{"formula": "(001) In3AgAs2Te2 surface", "sg": "P-4m2", "xc": "r2SCAN+rVV10", "specific surface energy [J m⁻²]": 0.3}
{"formula": "2H-SiC", "sg": "P63mc", "xc": "Boltzmann equation in r2SCAN", "fraction of the phonon thermal conductivity carried by interband tunneling at 300 K (r2SCAN BTE) [%]": 0.01, "lattice thermal conductivity anisotropy κ_max/κ_min at 300 K (r2SCAN)": 1.17, "lattice thermal conductivity along the least conductive direction at 300 K (r2SCAN) [W m-1 K-1]": 428.99, "average frequency-normalised phonon broadening at 300 K at the r2SCAN level [%]": 0.1, "isotropic average of the lattice thermal conductivity tensor at 300 K (Boltzmann transport, r2SCAN meta-GGA) [W m-1 K-1]": 477.40, "experiment": "SiC (6H, P63mc): thermal conductivity = 4.9 W/(cm K), or 490 W/(m K) (293 K, doping 1e17 cm-3)"}
{"formula": "K2SiN2", "sg": "Ibam", "xc": "r2SCAN, from the elastic constants", "polycrystalline longitudinal sound velocity [km s⁻¹]": 5.26, "polycrystalline transverse sound velocity [km s⁻¹]": 2.80, "ΘD (elastic) [K]": 316}
{"formula": "NpCdO4", "sg": "C2/m", "xc": "hybrid DFT (HSE06)", "calculated smallest direct band-gap energy Eg,dir [eV]": 2.67, "calculated energy gap including spin-orbit interaction [eV]": 2.36}